First-principles data

* monoclinic zirconium(IV) selenide (space group #14), Nb atom occupying a Zr lattice site, 6.25% Nb doping: r2SCAN lattice constant a 6.450 Å, lattice constant b 6.701 Å, lattice constant c 6.686 Å, mean distance from the doped site to its 7 nearest neighbours 2.703 Å, change in volume per atom -0.224 %
* β-indium(II) selenide, Zn atom occupying an In lattice site, 1 in every 16 substituted: PBE+D3(BJ) lattice constant a 4.037 Å, lattice constant c 16.46 Å, mean distance from the doped site to its 4 nearest neighbours 2.522 Å, change in volume per atom -1.582 %
* monoclinic ZrTa3C4 (space group #11): PBE lattice constant a 7.841 Å, lattice constant b 3.199 Å, lattice constant c 7.850 Å, density 12.20 g/cm³, mean distance to the nearest neighbour 2.237 Å, β of the conventional cell 109.5 °
* W2Mo2S5Se3 (space group P3m1), Br substituting for Se (site 2 of 3), 1 in 9: r²SCAN+D3(BJ) lattice constant a 3.213 Å, lattice constant c 25.29 Å, mean distance from the doped site to its 3 nearest neighbours 2.639 Å, change in volume per atom 0.000 %
* SnGeO4 (space group Cmmm): PBEsol lattice constant a 6.451 Å, lattice constant b 6.560 Å, lattice constant c 3.056 Å, density 6.558 g/cm³, mean distance to the nearest neighbour 1.929 Å, mean distance from Ge to its 6 nearest neighbours 1.924 Å
* trigonal BaCaGa4P4 (space group #164): PBE lattice constant a 3.934 Å, lattice constant c 17.04 Å, density 4.219 g/cm³, mean distance to the nearest neighbour 2.587 Å, shortest distance between two atoms 2.459 Å
* stannic sulfide, Br atom occupying a S lattice site in a sheet, 1 in every 24 substituted: PBE lattice constant a 3.711 Å, height between the outermost atoms 3.316 Å, mean distance from the doped site to its 3 nearest neighbours 2.928 Å, change in area per atom 0.905 %
* ilmenite-type zinc metagermanate (space group #148), In atom occupying a Ge lattice site, 1 in every 8 substituted: PBEsol lattice constant a 5.039 Å, lattice constant c 13.83 Å, mean distance from the doped site to its 6 nearest neighbours 2.132 Å, change in volume per atom 2.001 %
* Zr2CSn MAX phase (space group #194), Ge atom occupying a Sn lattice site, 12.5% Ge doping: r2SCAN lattice constant a 3.371 Å, lattice constant c 14.57 Å, mean distance from the doped site to its 12 nearest neighbours 3.209 Å, change in volume per atom -0.917 %
* tetragonal Fe6Al2C (space group #123), Mo atom occupying a Fe lattice site (14-fold site), 1 in every 24 substituted: PBEsol lattice constant a 3.819 Å, lattice constant c 6.728 Å, mean distance from the doped site to its 2 nearest neighbours 2.014 Å, change in volume per atom 1.420 %
* rhombohedral Pb4SnSeTe4 (space group #160): PBE lattice constant a 4.566 Å, lattice constant c 55.96 Å, density 7.577 g/cm³, mean distance to the nearest neighbour 3.201 Å, shortest distance between two atoms 3.096 Å
* Hf7ZrC4N4 (space group Fmm2): PBEsol lattice constant a 6.457 Å, lattice constant b 9.090 Å, lattice constant c 12.92 Å